First-principles data

Within GGA-PBEsol, C2 S1 Ta3 (space group No. 194) is found to have a heat of formation of -0.77 eV per atom.
Within GGA-PBEsol, Al2 Ga2 P3 Sb1 (space group No. 38) is found to have a heat of formation of -0.34 eV per atom.
Within PBEsol+D3(BJ), potassium cadmium oxide (K2CdO2) (space group No. 139) (remark: doubtful: it includes the strain energy of another functional's geometry) is found to have a heat of formation of -1.18 eV per atom.
Ba1 Br4 Sr3 Te2 (space group No. 6) was studied in rVV10, where its heat of formation equals -2.15 eV per atom.
Within GGA-PBEsol, ordered Sc0.2Ga0.8N (space group No. 119) is found to have a heat of formation of -0.76 eV per atom.
IrNiCu2Al4 intermetallic (space group No. 47) was studied in r²SCAN, where its heat of formation equals -0.54 eV per atom.
Within r²SCAN, PdNiSn4 intermetallic (space group No. 123) is found to have a heat of formation of -0.23 eV per atom.
Within r²SCAN, gallium aluminum indium arsenide (GaAlIn2As4) (space group No. 10) is found to have a heat of formation of -0.09 eV per atom.